Computed values

GGA-PBEsol predicts that site-exchange disorder in scandium trialuminide in Pm3̄m, No. 221 (chemical long-range order 0.00 on a scale from 0 for random to 1 for ordered) (remark: the lattice partly rebuilt itself on relaxing; a cell changed shape, which a film might not allow) has a typical nearest-neighbour Sc–Sc separation of 3.08 Å, a typical interatomic distance from scandium to the closest aluminum atom of 2.81 Å and a typical nearest-neighbour Al–Al separation of 2.69 Å.